DFT results

Compound	Space group	Case	Functional	Remark	Formation energy [eV per atom]
Te6 Zr5	#164	-	r2SCAN-L	doubtful: it includes the strain energy of another functional's geometry	-1.0
PdTeI	P42/mmc	-	rMS-RPBEl	doubtful: it includes the strain energy of another functional's geometry	-0.3
Ta2ReMn	Pmma	-	MACE-MPA-0 (machine-learned potential)	-	-0.3
Al1 Cu1 Ga1 Li1 Se4	#82	-	PBEsol	-	-0.7
Hg1 Mg1 S1 Te3 Zn2	#38	-	PBEsol+D3	-	-0.4
Nb6 S3 Se2 Si3 Te1	#157	-	r2SCAN+D3(BJ)	-	-0.7
Au2 Rh1 Sc1	#139	-	SevenNet-0 (machine-learned potential)	doubtful: it relaxed to a cell whose proportions differ from the given one's by over 8%	-0.7
Mg2Ta2O7	P-1	-	MACE-MPA-0 (machine-learned potential)	-	-3.0
Pd2 Ta3	#139	-	PBEsol	-	-0.3
In1 Ta3	#123	-	HSE06	doubtful: it includes the strain energy of another functional's geometry	0.0
Zr5GaCd2	I4/mcm	-	PET-OMat-S (machine-learned potential)	-	-0.2
S4 Sn1 V1	#31	-	r2SCAN+rVV10	-	-0.8
Au1 Cu2 Lu4 Pd1	#6	-	r2SCAN	-	-0.6
Hf2 Mo1 N2 Ti1	#38	-	optB88-vdW	doubtful: it includes the strain energy of another functional's geometry	-1.2
C4 Hf1 Mo1 Ta2	#119	-	r2SCAN+rVV10+SOC	-	-0.6
Bi2 O9 Si3	#176	-	MS0	doubtful: it includes the strain energy of another functional's geometry	-2.3
Co1 Fe1 Pt1	#107	-	MACE-MPA-0 (machine-learned potential)	-	-0.1
Ba2 Fe1 La1 O6	#225	-	r2SCAN	not the ground state	-2.7
Nb12 Sb3 Ta1	#47	-	r2SCAN	-	-0.3
S1 Se1 Te1 Zn3	#44	-	MACE-MPA-0 (machine-learned potential)	-	-0.6
HfZrS4	C2/c	sheet, 1 layer	r2SCAN+D3(BJ)	-	-1.8
Ca2AgInSe4	I-42m	-	N12	-	-0.9
LiScPdGe	F-43m	-	LDA	doubtful: it includes the strain energy of another functional's geometry	-0.8
Co6HfZrTiSi6	Fmm2	-	HSE06	doubtful: it includes the strain energy of another functional's geometry	-0.6